According to r2SCAN, orthorhombic TaW2Mo(010) surface [Immm] (8.9 Å film) has a mean nearest-neighbor separation of 2.692 Å, a film thickness measured between the outermost atomic centers of 6.728 Å and a separation of the closest pair of atoms of 2.653 Å.
At the r2SCAN level, rhombohedral BaMg2Zn2Ge2(11-20) surface [R-3m] (8.9 Å film) shows a mean nearest-neighbor separation of 2.749 Å, a film thickness measured between the outermost atomic centers of 7.466 Å and a separation of the closest pair of atoms of 2.530 Å.
At the r2SCAN level, tetragonal Ag3SiTe4(100) surface [I-42m] (12.3 Å film) shows a mean nearest-neighbor separation of 2.643 Å, a film thickness measured between the outermost atomic centers of 12.10 Å and a separation of the closest pair of atoms of 2.495 Å.
At the r2SCAN level, monoclinic ZrVS4(010) surface [Pc] (6.0 Å film) shows a mean nearest-neighbor separation of 2.292 Å, a film thickness measured between the outermost atomic centers of 5.429 Å and a separation of the closest pair of atoms of 2.107 Å.
At the r2SCAN level, orthorhombic AgAsS(001) surface [Pnma] (5.9 Å film) shows a mean nearest-neighbor separation of 2.220 Å, a film thickness measured between the outermost atomic centers of 4.276 Å and a separation of the closest pair of atoms of 2.120 Å.
At the HSE06 level, monoclinic ordered In0.2Ga0.6Al0.2Sb(010) surface [Cm] (6.6 Å film) shows a mean nearest-neighbor separation of 2.672 Å, a film thickness measured between the outermost atomic centers of 5.122 Å and a separation of the closest pair of atoms of 2.635 Å.
At the r2SCAN level, the (100) surface of Sc2Au2Zn3 [C2/m] (8.8 Å film) shows a mean nearest-neighbor separation of 2.592 Å, a film thickness measured between the outermost atomic centers of 6.705 Å and a separation of the closest pair of atoms of 2.481 Å.
At the HSE06 level, chalcopyrite BeGeAs2(110) surface (7.6 Å film) shows a mean nearest-neighbor separation of 2.270 Å, a film thickness measured between the outermost atomic centers of 6.175 Å and a separation of the closest pair of atoms of 2.195 Å.
According to r2SCAN, monoclinic Ba2CaWO6(010) surface [C2/m] (11.8 Å film) has a mean nearest-neighbor separation of 2.118 Å, a film thickness measured between the outermost atomic centers of 11.27 Å and a separation of the closest pair of atoms of 1.813 Å.
According to r2SCAN, rhombohedral InBiO2(10-10) surface [R-3m] (8.7 Å film) has a mean nearest-neighbor separation of 2.166 Å, a film thickness measured between the outermost atomic centers of 8.457 Å and a separation of the closest pair of atoms of 2.091 Å.
At the HSE06 level, the (11-20) surface of Na2ThP2 [P-3m1] (10.9 Å film) shows a mean nearest-neighbor separation of 2.810 Å, a film thickness measured between the outermost atomic centers of 9.162 Å and a separation of the closest pair of atoms of 2.743 Å.
According to r2SCAN, rhombohedral TiW6(11-20) surface [R-3] (5.9 Å film) has a mean nearest-neighbor separation of 2.576 Å, a film thickness measured between the outermost atomic centers of 4.773 Å and a separation of the closest pair of atoms of 2.554 Å.